Computed values

compound & system & theory & remark & result \\
\hline
4H-CSi & Li-on-C substitution, 4H polytype, quasi-cubic (k) C site, charge +1, Li relaxed off the site, like an interstitial beside a vacancy, no free-carrier scattering, 1e20 defects/cm³, averaged over directions & HSE06 (partly with r2SCAN force constants) + T-matrix and Boltzmann transport & the same calculation in r2SCAN missed its lab check on dopants that give free carriers; the defect's scattering is probably a little low; from a small supercell, whose images affect the defect strongly & lattice thermal conductivity at 300 K (with only the defect's force-constant change) 150 W/(m K) \\
c-BN & H-on-N substitution, neutral, H relaxed off the site, 1e20 defects/cm³ & PBEsol (partly with r2SCAN force constants) + T-matrix and Boltzmann transport & the same calculation in r2SCAN missed its lab check; from a small supercell, whose images affect the defect strongly; rough, as a distortion around the defect is nearly unstable & lattice thermal conductivity at 300 K (free paths limited by boundaries to 20 nm) 51.6 W/(m K); lattice thermal conductivity at 300 K (free paths limited by boundaries to 100 nm) 109 W/(m K); lattice thermal conductivity at 300 K (free paths limited by boundaries to 1000 nm) 171 W/(m K) \\